{"compound": "Be2MgS5Zn2", "space_group": "No. 160", "method": "DFT-r2SCAN", "formation energy [eV/atom]": -1.16}
{"compound": "InPd5Sb", "space_group": "No. 123", "method": "r²SCAN+rVV10", "formation energy [eV/atom]": -0.52}
{"compound": "Pd2PtSn", "space_group": "P4/mmm", "method": "DFT-PBEsol", "formation energy [eV/atom]": -0.51}
{"compound": "LaZrAu2Ge2", "space_group": "P-3m1", "method": "DFT-r2SCAN", "formation energy [eV/atom]": -0.75}
{"compound": "Pt3Ta2", "space_group": "No. 139", "method": "DFT-PBEsol", "formation energy [eV/atom]": -0.64}
{"compound": "CdPbSe2Sn2Te2", "space_group": "No. 47", "method": "optB88-vdW", "formation energy [eV/atom]": -0.39}
{"compound": "PdCuIn2", "space_group": "P4/mmm", "method": "vdW-DF-cx", "formation energy [eV/atom]": -0.17}
{"compound": "BaCaF2", "space_group": "No. 166", "method": "PET-MAD-S 1.6 (machine-learned potential)", "formation energy [eV/atom]": -3.12}
{"compound": "AsC2Hf4Se", "space_group": "No. 187", "method": "DFT-r2SCAN", "formation energy [eV/atom]": -1.24}
{"compound": "B4Fe6MnPd", "space_group": "No. 38", "method": "DFT-PBEsol", "formation energy [eV/atom]": -0.29}
{"compound": "HfMoPtTi", "space_group": "No. 99", "method": "PET-OMat-S (machine-learned potential)", "formation energy [eV/atom]": -0.61}
{"compound": "Au2Nb", "space_group": "No. 191", "method": "PBEsol+SOC", "formation energy [eV/atom]": -0.24}
{"compound": "OTiY", "space_group": "No. 129", "method": "RPA@r²SCAN", "formation energy [eV/atom]": -2.05}
{"compound": "Ag2CdCl6Sr", "space_group": "No. 146", "method": "DFT-PBEsol", "formation energy [eV/atom]": -1.26}
{"compound": "Cu2In2STe3", "space_group": "No. 5", "method": "DFT-HSE06", "formation energy [eV/atom]": -0.46}
{"compound": "RuNiCu", "space_group": "I4mm", "method": "TM", "formation energy [eV/atom]": 0.18}